We ran DFT-PBEsol on the band of the Si-H stretch of SiH bonded to Ge and two Si (one mode per cell) at the reacting site after the step SiH2Cl* → SiH* + HCl(g) (at two bonded surface atoms (Ge-SiH2Cl and Ge-H)) on otherwise hydrogen-terminated Si(110) surface (slab model with a cell area of 1.3 nm²) (remark: the product may have lower forms) and found that its harmonic wavenumber is 2079 cm-1.
We ran DFT (r2SCAN) on an O atom (neighbours Ga at 1.83 Å (which has 4 O), Zn at 1.97 Å (6 O), In at 2.08 Å (4 O); 3.33 Å from the defect) at an O vacancy (charge +1; the missing O was bonded to 1 In, 1 Ga and 1 Zn; nearest metals In at 2.0 Å, Ga at 2.1 Å, Zn at 2.2 Å, Ga at 3.3 Å and Ga at 3.7 Å) in a-InGaZnO (In:Ga:Zn = 1:4:1) (remark: a learned potential made the glass; this form is never the stable one in HSE06) and found that its net s spin on the atom (in its PAW sphere) is 0.005 electrons and its net p spin on the atom (in its PAW sphere) is 0.045 electrons.
When a C atom (bonded to 3 Si at 1.84 Å; 0.0 Å from the defect's centre; 0.9 Å into the 4H-SiC from the interface at the C face (000-1) of 4H-SiC) at a C dangling bond (backed by three Si) (charge 0; spin moment 1 μB; 0.9 Å into the 4H-SiC from the interface at the C face (000-1) of 4H-SiC) in a stack of SiO2 on 4H-SiC(0001) and (000-1) is calculated with hybrid DFT (HSE06) (remark: one small model of the interface), the intrinsic-atomic-orbital (IAO) charge of C (ground state) is -0.82 e.
We ran transition-state theory on rev-vdW-DF2//r2SCAN+rVV10 on the reaction [C5H14NSi]* + Mo(NMe2)4 → NMe2* + [C5H14NSi]Mo(NMe2)3* (Mo(NMe2)4 = tetrakis(dimethylamido)molybdenum) at a full inhibitor layer of (dimethylamino)trimethylsilane (bound by SiMe3(NMe2) → SiC5H14N* + ½ H2; 2.0 per nm²) on bare W(110) (1.48 nm² cell, gas at 10 Pa) (remark: not checked against measurements; with estimated vibrations) and found that its log10 of the rate constant of the reaction from the adsorbed state in s⁻¹ (250 °C) is -17.5.
We ran DFT (r2SCAN) on an O atom (bonded to 3 In and 1 Zn at 2.13 to 2.22 Å) in a-InGaZnO (In:Ga:Zn = 2:3:1) (quenched, defect-free, sample ID 1) (remark: such values missed their lab check; a learned potential made the glass) and found that its quadrupole coupling C_Q of ¹⁷O is 2.54 MHz and its field-gradient asymmetry η is 0.69.
We ran DFT-PBEsol on non-polar orthorhombic (Pbcn) HfO2 with uncompensated vacancies on 4.69% of the O sites (Hf32O61 supercell, zero stress) (remark: not checked against measurements) and found that its shortest edge of the pseudocubic cell is 4.937 Å, its middle edge of the pseudocubic cell is 5.161 Å and its longest edge of the pseudocubic cell is 5.639 Å.
When interfacial Cl at coincident Cu(111)/w-AlN(0001) (Al-terminated) (substituting on the most compressed Cu site, one solute atom per 0.72 nm², matched at 13:9 surface cells, rotated by 13.9°, AlN strained by -2.2% and -2.2%) is calculated with DFT (r2SCAN) (remark: not checked against measurements; an idealized interface, with no sites tried inside the AlN), the segregation energy from a substitutional site in bulk Cu (negative if bound) is -0.11 eV.
When the ligand transfer O* + CF4 → O-CF3* + F*, which hands F to a top Al atom (originally bonded to 3 O) on bare α-Al2O3(0001) (1.37 nm² cell) is calculated with r2SCAN+rVV10 (remark: not checked against measurements; other bonds change too), the reverse barrier is 3.75 eV.
We ran r2SCAN+rVV10 on SiBr4 adsorbed on Ir(111), with a quarter layer of O in fcc hollows (2×2) (coverage 0.98 per nm², intact) (remark: at best metastable, as a reacted form is lower in r2SCAN+rVV10) and found that its shortest bond from adsorbate Br to surface Ir is 2.51 Å, its shortest bond from adsorbate Si to surface Ir is 2.45 Å, its shortest bond from adsorbate Si to surface O is 1.71 Å and its largest change in Br-Si bond length on adsorption is 0.329 Å.
We ran DFT (r2SCAN) on titanium disilicide [Fddd, orthorhombic] (C54 crystal, b axis shortest and c longest, stretched parallel to [110], all but the axial stress relaxed) and found that its strain energy (at 14% tensile strain) is 176.7 meV/atom, its strain energy (at 14.6% tensile strain) is 188.1 meV/atom, its strain energy (at 15% tensile strain) is 195.3 meV/atom, its strain energy (at 15.3% tensile strain) is 201.3 meV/atom, its strain energy (at 15.6% tensile strain) is 207.2 meV/atom and its strain energy (at 16.2% tensile strain) is 218.9 meV/atom.
When 3C-SiC (F-43m) with Bi on 3.12% of the Si sites (1.5×10²¹ cm⁻³) (periodic array of neutral dopants, at the undoped r2SCAN lattice, no spin-orbit coupling) is calculated with HSE06 on r2SCAN geometries (remark: not checked against measurements), the band velocity relative to the undoped band's (corrected for the array's band folding, at the Fermi surface) is 0.99, the spectral weight kept by the unfolded band (at the Fermi surface) is 97 %, the share of the band on Bi (at the Fermi surface) is 4.8 % and the share of the band on the replaced atom before doping (at the Fermi surface) is 2.2 %.
We ran RPBE//r2SCAN+rVV10 on the etch step (*O)SiF3 + HF(g) → *OH + SiF4(g) (HF breaking the last Si-O back bond) on α-cristobalite SiO2(101) with 4.9 single silanols per nm² (1.63 nm² cell) (remark: not checked against measurements) and found that its adsorption energy before reaction (negative if bound) is -0.28 eV, its reaction energy (from the separated reactants to the separated products) is -0.26 eV, its reaction energy (from the separated reactants to the adsorbed products, before desorption) is -0.19 eV and its desorption energy of the gaseous product is -0.07 eV.